Calculated properties

rVV10 gives Al2BN3 (Amm2) (remark: doubtful: the cell and its end members may not have kept one structure) a ΔE<sub>mix</sub> vs. P-6m2 BN and P-6m2 AlN of 109.6 meV/atom.
r2SCAN+rVV10 gives Al<sub>5</sub>BN<sub>6</sub> (P-62m) (remark: doubtful: the cell and its end members may not have kept one structure) a ΔE<sub>mix</sub> vs. P-6m2 BN and P-6m2 AlN of 135.2 meV/atom.